Calculated properties

When the reaction HfCpN* → Hf(Cp)* + N* on Hf/N-terminated HfN(100) is calculated with optB88-vdW//rev-vdW-DF2 (remark: the same calculation in rev-vdW-DF2 missed its lab check), the forward activation barrier from the adsorbed reactant is 2.70 eV. When SiH2Cl2(ads) → SiHCl2(ads) + H(ads) on WSi2(112) (tetragonal, Si termination, O precoverage 12.9 nm⁻²) (surface cell area 1.24 nm²) is calculated with optB88-vdW//rev-vdW-DF2 (remark: the same calculation in rev-vdW-DF2 missed its lab check on clean surfaces' barriers; the surface itself rearranges; the barrier may be too high, as the path starts above the reactants' lowest state; the layer rearranges into a higher form than its reference, and a lower one may exist; may include a further rebuilding of the surface), the forward activation barrier from the adsorbed reactant is 2.05 eV and the reverse E_a relative to isolated adsorbed products is 2.30 eV. We ran RPBE//rev-vdW-DF2 on the reaction AlI4* → AlI3* + I* on Al/Cu-terminated θ-CuAl2(101) and found that its forward activation barrier from the adsorbed reactant is 0.34 eV. When the reaction RuCp2* → Ru(cyclo[CCHCHCHCH])(Cp)* + H* on Al-terminated RuAl(100) precovered with 6.2 CH3 per nm² (surface cell area 1.61 nm²) is calculated with r2SCAN+rVV10//rev-vdW-DF2 (remark: the same calculation in rev-vdW-DF2 missed its lab check on clean surfaces' barriers), the forward activation barrier from the adsorbed reactant is 1.53 eV, the E_TS − E(gas-phase reactant) is 0.71 eV and the ΔE_TS relative to the clean surface (gas-phase reference for both) is 0.27 eV. When the reaction Rh(acac)(cod)* → Rh(cyclo[CCH2CH2CHCHCH2CH2CH])(acac)* + H* on Rh(100) (acac: acetylacetonate, cod: 1,5-cyclooctadiene) is calculated with r2SCAN+rVV10//rev-vdW-DF2 (remark: the same calculation in rev-vdW-DF2 missed its lab check), the forward activation barrier from the adsorbed reactant is 0.08 eV and the E_TS − E(gas-phase reactant) is -3.92 eV. When the Al(N(CH3)2)2I* → Al(N(CH3)2)2* + I* step on η2-CuAl(001), Al/Cu-terminated, Miller indices for b < c < a is calculated with r2SCAN+rVV10//rev-vdW-DF2 (remark: the same calculation in rev-vdW-DF2 missed its lab check), the forward activation barrier from the adsorbed reactant is 0.65 eV and the E_TS − E(gas-phase reactant) is -2.76 eV. We ran optB88-vdW//rev-vdW-DF2 on the reaction Ru(PhEt)(chd)* → Ru(chd)* + PhEt* on Ru(10-15) precovered with 11.8 H per nm² (1.69 nm² cell, PhEt: ethylbenzene, chd: 1,3-cyclohexadiene) (remark: the same calculation in rev-vdW-DF2 missed its lab check on clean surfaces' barriers; an adsorbate's ring lies on the surface, and has nearly left its metal; the barrier may be too high, as the path starts above the reactants' lowest state) and found that its forward activation barrier from the adsorbed reactant is 0.39 eV. We ran r2SCAN+rVV10//rev-vdW-DF2 on the reaction CCH2CHCC* → CCHCHCC* + H* on Ir(100) (remark: the same calculation in rev-vdW-DF2 missed its lab check) and found that its forward activation barrier from the adsorbed reactant is 0.83 eV. We ran rev-vdW-DF2 on the reaction NiCp(NO)* → Ni(cyclo[CCHCHCHCH])(NO)* + H* on Si-terminated NiSi2(111) precovered with 7.8 Cl per nm² (surface cell area 1.15 nm²) (remark: this method missed its lab check on clean surfaces' barriers; an adsorbed state may be short-lived; the surface itself rearranges; the layer rearranges into a higher form than its reference, and a lower one may exist) and found that its forward activation barrier from the adsorbed reactant is 2.28 eV. When cyclo[C(CH2CH3)(SiCl2)CHCHCHCH]* → cyclo[C(CH2CH3)(SiCl)CHCHCHCH]* + Cl* on Co/Si-terminated CoSi2(110) is calculated with optB88-vdW//rev-vdW-DF2 (remark: the same calculation in rev-vdW-DF2 missed its lab check), the forward activation barrier from the adsorbed reactant is 0.10 eV. We ran rev-vdW-DF2 on the reaction chd* → cyclo[CH2CHCHCHCHCH]* + H* on Mo(110) precovered with 1.1 PhMe per nm² (1.75 nm² cell, chd: 1,3-cyclohexadiene) (remark: this method missed its lab check on clean surfaces' barriers) and found that its forward activation barrier from the adsorbed reactant is 0.27 eV. We ran optB88-vdW//rev-vdW-DF2 on AlH(CH3)Cl* → AlH(CH3)* + Cl* on the Al-terminated Ni2Al3(10-11) surface (remark: the same calculation in rev-vdW-DF2 missed its lab check; an earlier saddle may be higher) and found that its forward activation barrier from the adsorbed reactant is 0.28 eV and its E_TS − E(gas-phase reactant) is -2.07 eV.